Calculated properties

| Crystal | Symmetry | System | Method | Remark | Result |
|---|---|---|---|---|---|
| 4H-SiC | P63mc | Os on Si's site, on the hexagonal site of Si, net spin 0 μB at charge 0 and 1 μB at charge -1 | HSE06 | such values missed their lab check | Franck–Condon energy EFC in final charge state 0, from the ground-state geometry of initial charge state -1 0.27 eV; mean number of phonons emitted (Huang–Rhys factor) on relaxing in charge state 0 from the charge -1 geometry 3.0; effective phonon frequency ħΩ for charge state 0 in the 0/-1 configuration coordinate diagram 77 meV; Franck–Condon energy EFC in final charge state -1, from the ground-state geometry of initial charge state 0 0.25 eV; mean number of phonons emitted (Huang–Rhys factor) on relaxing in charge state -1 from the charge 0 geometry 2.9; effective phonon frequency ħΩ for charge state -1 in the 0/-1 configuration coordinate diagram 75 meV |
| monoclinic HfO2 | P21/c, no. 14 | strontium-hydrogen pair (Sr(Hf)–H(i)), overall spin moment 1 μB when the defect charge is +2, 0 μB when it is +1, metastable arrangement when it is +1 | HISS | from an extrapolated curve; such values missed their lab check | Franck–Condon energy EFC in final charge state +2, from the ground-state geometry of initial charge state +1 1.37 eV; mean number of phonons emitted (Huang–Rhys factor) on relaxing in charge state +2 from the charge +1 geometry 44 |
| wurtzite GaN | - | germanium at the nitrogen position, spin magnetic moments of 1 and 0 μB in charge states 0 and -1, respectively | r2SCAN | such values missed their lab check | Franck–Condon energy EFC in final charge state 0, from the ground-state geometry of initial charge state -1 0.46 eV; mean number of phonons emitted (Huang–Rhys factor) on relaxing in charge state 0 from the charge -1 geometry 11; effective phonon frequency ħΩ for charge state 0 in the 0/-1 configuration coordinate diagram 33 meV; Franck–Condon energy EFC in final charge state -1, from the ground-state geometry of initial charge state 0 0.49 eV; mean number of phonons emitted (Huang–Rhys factor) on relaxing in charge state -1 from the charge 0 geometry 12; effective phonon frequency ħΩ for charge state -1 in the 0/-1 configuration coordinate diagram 35 meV |
| alpha-quartz SiO2 | P3221 | Ir on Si's site, net spin 2 μB at charge +1 and 3 μB at charge 0, in a metastable form at charge +1 | HSE06 | such values missed their lab check | Franck–Condon energy EFC in final charge state +1, from the ground-state geometry of initial charge state 0 1.18 eV; mean number of phonons emitted (Huang–Rhys factor) on relaxing in charge state +1 from the charge 0 geometry 44; effective phonon frequency ħΩ for charge state +1 in the +1/0 configuration coordinate diagram 20 meV; Franck–Condon energy EFC in final charge state 0, from the ground-state geometry of initial charge state +1 1.25 eV; mean number of phonons emitted (Huang–Rhys factor) on relaxing in charge state 0 from the charge +1 geometry 41; effective phonon frequency ħΩ for charge state 0 in the +1/0 configuration coordinate diagram 24 meV |
| β-Si3N4 | - | phosphorus at the nitrogen position, 3-coordinate N site, mean N–Si bond length 1.73 Å, spin-only moments 0 μB (charge +2) and 1 μB (charge +1) | r2SCAN | one charge is never the lowest (negative U); such values missed their lab check | Franck–Condon energy EFC in final charge state +2, from the ground-state geometry of initial charge state +1 1.36 eV; mean number of phonons emitted (Huang–Rhys factor) on relaxing in charge state +2 from the charge +1 geometry 21; effective phonon frequency ħΩ for charge state +2 in the +2/+1 configuration coordinate diagram 59 meV; Franck–Condon energy EFC in final charge state +1, from the ground-state geometry of initial charge state +2 2.04 eV; mean number of phonons emitted (Huang–Rhys factor) on relaxing in charge state +1 from the charge +2 geometry 64; effective phonon frequency ħΩ for charge state +1 in the +2/+1 configuration coordinate diagram 29 meV |
| zinc blende SiGe | - | silicon-site vacancy, ordered alloy, total magnetic moment 3 μB for q = -1 and 2 μB for q = -2 | HSE06 | the spin is unsure; such values missed their lab check | Franck–Condon energy EFC in final charge state -1, from the ground-state geometry of initial charge state -2 0.19 eV; mean number of phonons emitted (Huang–Rhys factor) on relaxing in charge state -1 from the charge -2 geometry 15; effective phonon frequency ħΩ for charge state -1 in the -1/-2 configuration coordinate diagram 13 meV; Franck–Condon energy EFC in final charge state -2, from the ground-state geometry of initial charge state -1 0.14 eV; mean number of phonons emitted (Huang–Rhys factor) on relaxing in charge state -2 from the charge -1 geometry 12; effective phonon frequency ħΩ for charge state -2 in the -1/-2 configuration coordinate diagram 12 meV |
| alpha-Al2O3 | - | phosphorus at the aluminum position, spin magnetic moments of 0 and 1 μB in charge states -2 and -3, respectively | r2SCAN | one charge is never the lowest (negative U); from an extrapolated curve; such values missed their lab check | Franck–Condon energy EFC in final charge state -3, from the ground-state geometry of initial charge state -2 2.31 eV; mean number of phonons emitted (Huang–Rhys factor) on relaxing in charge state -3 from the charge -2 geometry 47 |
| monoclinic ZrO2 | P21/c | In on Zr's site, net spin 2 μB at charge +1 and 1 μB at charge 0 | DD-r2SCAN | the same atoms are lower as another defect; from an extrapolated curve; such values missed their lab check | Franck–Condon energy EFC in final charge state +1, from the ground-state geometry of initial charge state 0 1.12 eV; mean number of phonons emitted (Huang–Rhys factor) on relaxing in charge state +1 from the charge 0 geometry 29 |
| HfZrO4 (hafnium zirconium oxide) | Pc, no. 7 | tungsten at the hafnium position, spin magnetic moments of 1 and 0 μB in charge states -3 and -4, respectively | r2SCAN | a lower electronic state was found; one charge would lose its carrier to a band; such values missed their lab check | Franck–Condon energy EFC in final charge state -3, from the ground-state geometry of initial charge state -4 1.10 eV; mean number of phonons emitted (Huang–Rhys factor) on relaxing in charge state -3 from the charge -4 geometry 50; effective phonon frequency ħΩ for charge state -3 in the -3/-4 configuration coordinate diagram 18 meV; Franck–Condon energy EFC in final charge state -4, from the ground-state geometry of initial charge state -3 0.64 eV; mean number of phonons emitted (Huang–Rhys factor) on relaxing in charge state -4 from the charge -3 geometry 28; effective phonon frequency ħΩ for charge state -4 in the -3/-4 configuration coordinate diagram 14 meV |
| diamond cubic Si | - | rhenium substitutional, spin magnetic moments of 1 and 0 μB in charge states 0 and -1, respectively | DD-r2SCAN | such values missed their lab check | Franck–Condon energy EFC in final charge state 0, from the ground-state geometry of initial charge state -1 0.05 eV; mean number of phonons emitted (Huang–Rhys factor) on relaxing in charge state 0 from the charge -1 geometry 1.4; effective phonon frequency ħΩ for charge state 0 in the 0/-1 configuration coordinate diagram 36 meV; Franck–Condon energy EFC in final charge state -1, from the ground-state geometry of initial charge state 0 0.05 eV; mean number of phonons emitted (Huang–Rhys factor) on relaxing in charge state -1 from the charge 0 geometry 1.4; effective phonon frequency ħΩ for charge state -1 in the 0/-1 configuration coordinate diagram 37 meV |
| monoclinic Ga2O3 | - | nitrogen at the oxygen position, 3-coordinate O site, mean O–Ga bond length 1.91 Å, spin-only moments 1 μB (charge +4) and 0 μB (charge +3) | HSE06 | it has rearranged away from the named sites; the same atoms are lower as another defect; one charge is never the lowest (negative U); the spin is unsure; such values missed their lab check | Franck–Condon energy EFC in final charge state +4, from the ground-state geometry of initial charge state +3 1.74 eV; mean number of phonons emitted (Huang–Rhys factor) on relaxing in charge state +4 from the charge +3 geometry 49; effective phonon frequency ħΩ for charge state +4 in the +4/+3 configuration coordinate diagram 32 meV; Franck–Condon energy EFC in final charge state +3, from the ground-state geometry of initial charge state +4 1.67 eV; mean number of phonons emitted (Huang–Rhys factor) on relaxing in charge state +3 from the charge +4 geometry 41; effective phonon frequency ħΩ for charge state +3 in the +4/+3 configuration coordinate diagram 37 meV |
| diamond (C) | - | antimony substitutional, spin magnetic moments of 0 and 1 μB in charge states +1 and 0, respectively | r2SCAN | one charge would lose its carrier to a band; depends on the cell's size; such values missed their lab check | Franck–Condon energy EFC in final charge state +1, from the ground-state geometry of initial charge state 0 0.08 eV; mean number of phonons emitted (Huang–Rhys factor) on relaxing in charge state +1 from the charge 0 geometry 1.9; effective phonon frequency ħΩ for charge state +1 in the +1/0 configuration coordinate diagram 43 meV; Franck–Condon energy EFC in final charge state 0, from the ground-state geometry of initial charge state +1 0.02 eV; mean number of phonons emitted (Huang–Rhys factor) on relaxing in charge state 0 from the charge +1 geometry 0.68; effective phonon frequency ħΩ for charge state 0 in the +1/0 configuration coordinate diagram 29 meV |
| diamond-cubic Ge | Fd-3m | vacancy of Ge next to interstitial H, net spin 0 μB at charge -1 and 1 μB at charge -2 | HSE06 | the spin is unsure; such values missed their lab check | Franck–Condon energy EFC in final charge state -1, from the ground-state geometry of initial charge state -2 0.05 eV; mean number of phonons emitted (Huang–Rhys factor) on relaxing in charge state -1 from the charge -2 geometry 5.5; effective phonon frequency ħΩ for charge state -1 in the -1/-2 configuration coordinate diagram 9 meV; Franck–Condon energy EFC in final charge state -2, from the ground-state geometry of initial charge state -1 0.08 eV; mean number of phonons emitted (Huang–Rhys factor) on relaxing in charge state -2 from the charge -1 geometry 9.1; effective phonon frequency ħΩ for charge state -2 in the -1/-2 configuration coordinate diagram 9 meV |
| InGaZnO4 (indium gallium zinc oxide) | P2/m, no. 10 | iron at the gallium position, cation-ordered cell, M = 4 μB at charge +1, M = 5 μB at charge 0 | HISS | such values missed their lab check | Franck–Condon energy EFC in final charge state +1, from the ground-state geometry of initial charge state 0 0.99 eV; mean number of phonons emitted (Huang–Rhys factor) on relaxing in charge state +1 from the charge 0 geometry 20; effective phonon frequency ħΩ for charge state +1 in the +1/0 configuration coordinate diagram 44 meV; Franck–Condon energy EFC in final charge state 0, from the ground-state geometry of initial charge state +1 1.31 eV; mean number of phonons emitted (Huang–Rhys factor) on relaxing in charge state 0 from the charge +1 geometry 27; effective phonon frequency ħΩ for charge state 0 in the +1/0 configuration coordinate diagram 45 meV |